Simulation summary

compound, system, method, remark, energy change on reactive adsorption of the gas-phase molecule (negative if exothermic) [eV]
CF2 adsorbed on Cl-terminated Si(100)-(2×1) with one Cl per dimer atom, "coverage 0.85 per nm², reacted: its C on 2 Si, inserted into a surface bond, and in the surface 1 Si-Si bond opened", r2SCAN+rVV10, not checked against measurements; other products may be lower, -2.28
atomic O adsorbed on α-cristobalite SiO2(101) with 4.9 Si-H per nm², "coverage 0.61 per nm², reacted: OH (with H from the surface, on Si)", ωB97M-V//r2SCAN+rVV10, not checked against measurements; other products may be lower, -6.40